crystal  space group  method  calculated band gap [eV]  experiment
TiNi2Al  Fm-3m  LDA  0.00  band gap 0 eV (Heusler, a metal, no gap)